With rev-vdW-DF2, we obtain for CHOH adsorbed on CH-precovered Ir(111) with 7.8 CH per nm² (lateral cell area: 1.03 nm²) (remark: this method missed its lab check on clean surfaces) a formation energy (against CH4(g), H2O(g) and H2(g)) of 1.28 eV and a change in adsorption energy from the clean surface (positive if weaker) of 0.35 eV.
Calculations on the aqueous oxidation of the Si-H bond of Si(SiH3)3-H (a cluster model of silicon) by ClO⁻ (3 further explicit waters, etchant at 1 mol/L, multistep oxidation) with ωB97M-V/C-PCM//B3LYP-D4 (remark: this method missed its lab check; the change with temperature is unreliable) yield a log10 of the Eyring rate per bond in s⁻¹ (80 °C, 1 mol/L of etchant) of -2.9.